Q: What does PET-OMat-S (machine-learned potential) give for AgCd2AlO4 (I-42m)?
A: The elastic stiffness coefficient c$_{44}$ is 31.60 GPa, the Poisson's ratio (Hill) is 0.393, the longitudinal sound velocity v$_{l}$ (polycrystalline) is 4.704 km s⁻¹, the shear sound speed (polycrystalline) is 1.977 km s⁻¹ and the θ$_{D}$ from elastic constants is 270.2 K.

Q: What does HSE06 give for hexagonal close-packed Pb?
A: The N(E) within ~0.2 eV of E$_{F}$ is 0.475 states/eV per atom and the Fermi velocity averaged over the Fermi surface is 13.31 10⁵ m/s.

Q: What does PBEsol give for CuNiP (F-43m)?
A: The N(E) within ~0.2 eV of E$_{F}$ is 0.559 states/eV per atom, the Fermi velocity averaged over the Fermi surface is 6.588 10⁵ m/s, the modulus of rigidity (Hill average) is 60.18 GPa, the VRH Young's modulus is 161.8 GPa, the elastic stiffness coefficient c$_{11}$ is 240.6 GPa and the elastic stiffness coefficient c$_{12}$ is 140.1 GPa.

Q: What does PBEsol give for Cd$_{2}$MgSeTe$_{2}$ (No. 8)?
A: The shear sound speed (polycrystalline) is 1.638 km s⁻¹ and the θ$_{D}$ from elastic constants is 173.4 K.

Q: What does PBEsol give for PbSn$_{2}$ZnSe$_{4}$ (lead tin zinc selenide) (No. 8)?
A: The E$_{form}$ is -0.46 eV/atom.

Q: What does PET-OMAD-S (machine-learned potential) give for L12 TiIr3 (Pm-3m)?
A: The longitudinal sound velocity v$_{l}$ (polycrystalline) is 5.404 km s⁻¹, the shear sound speed (polycrystalline) is 3.145 km s⁻¹ and the θ$_{D}$ from elastic constants is 430.4 K.

Q: What does optB88-vdW give for GaBNAs (Amm2)?
A: The E$_{form}$ is -0.29 eV/atom.

Task: estimate the PET-OMat-S (machine-learned potential) result for Li$_{2}$PbGeSe$_{4}$ (No. 121).
Answer: E$_{form}$ -0.74 eV/atom

Q: What does r2SCAN+D4 give for La$_{2}$InCuSi$_{2}$ (lanthanum indium copper silicide) (No. 187)?
A: The mean atomic volume is 23.4 Å3/atom.

Task: estimate the PBEsol result for YAuSe$_{2}$ (yttrium gold selenide) (No. 12).
Answer: E$_{form}$ -1.06 eV/atom

Q: What does vdW-DF2 give for the Mg-La-Zn compound MgLa$_{2}$Zn (No. 123)?
A: The lowest zone-center optical phonon frequency (negative if imaginary) is 67.05 cm⁻¹.

Task: estimate the LDA result for Pb$_{3}$Sn$_{3}$Se$_{4}$S$_{2}$ (No. 1).
Answer: mean atomic volume 26.9 Å3/atom